With r²SCAN, we obtain for Ru-99 Mossbauer data on tetragonal YSc2Ru2 in P4/mbm a δIS (Ru, rel. to Ru metal) of -0.02 mm/s, a ruthenium nuclear quadrupole coupling e²Qq of -0.62 mm/s, an electric field gradient Vzz at Ru of -8.00 ×10²¹ V/m² and an asymmetry parameter η of the Ru EFG tensor of 0.26.